DFT results

gaseous Ni(dmae)2, name: bis(2-dimethylaminoethoxo)nickel by ωB97M-V//ωB97X-D3(BJ) => electronic energy of the triplet relative to the singlet 0.15 eV